DFT results

When NiPdCoSi6 (P3m1) is calculated with OFR2, the density of states within about 0.2 eV of the Fermi level is 0.192 states/eV per atom. We ran LDA on WC-type RuB (at 1.5 GPa) and found that its volume is 10 Å³ per atom. We ran r2SCANh on Hf3Zr2SSe9 (P3m1) and found that its theoretical band gap is 1.1 eV. We ran PBEsol on Al7Cu6Co (P2/m) and found that its volume is 13 Å³ per atom. When SnVS2Se2 (Pm) (+3% biaxial strain in the (100) plane) is calculated with LDA, the volume is 21 Å³ per atom. When CoRuAcO6 (P-31m) is calculated with PBEsol (remark: doubtful), the energy relative to the P312 order is 38.85 meV/atom. We ran HSE06+D3(BJ) on MoS2 (R-3m) (on the lattice of NbS2) and found that its bulk modulus is 36 GPa. Experiment gives unstrained MoS2 (P63/mmc) a bulk modulus of 53.4 GPa. We ran PBEsol+D3 on beta-tridymite SiO2 (P63/mmc) (+2.25% shear strain between [11-20] and [0001]) (remark: doubtful) and found that its hole mass (harmonic mean over directions) is 1.425 m_e. We ran r2SCAN+rVV10 on FeLaC2 (Cc) and found that its density of states within about 0.2 eV of the Fermi level is 0.395 states/eV per atom, its spin polarisation near the Fermi level is -30.10 % and its largest spin moment on one atom is 1.655 μB. When NiCo2Rh (Pmm2) (+1.5% biaxial strain in the (001) plane) is calculated with MACE-MPA-0 (machine-learned potential), the energy relative to the unstrained cell is 6.066 meV/atom and the mean in-plane stress, positive in tension is 5.281 GPa. When Pd8Cr (I4/mmm) (spins alternating (101) planes) is calculated with PBEsol, the density of states within about 0.4 eV of the Fermi level is 1.338 states/eV per atom and the largest spin moment on one atom is 2.619 μB. We ran r²SCAN on PdBaF5 (Immm) (-0.5% biaxial strain in the (001) plane) and found that its longest distance from Ba to its first shell of neighbours is 2.584 Å and its strain normal to the (001) plane is 0.073 %. When Ag6Au2Ti (C2/m) is calculated with PBEsol, the volume is 17 Å³ per atom. When CoRu5W2 (Amm2) is calculated with PBEsol (remark: doubtful: the average over energy may be far from the value at the Fermi level itself, and can even change the other way), the density of states within about 0.2 eV of the Fermi level is 0.898 states/eV per atom. We ran vdW-DF3-opt1 on Rh2MoTaTi2 (P4mm) and found that its formation energy is -0.4 eV per atom. When Zn4STe3 (P3m1) is calculated with HSE06, the theoretical band gap is 1.4 eV.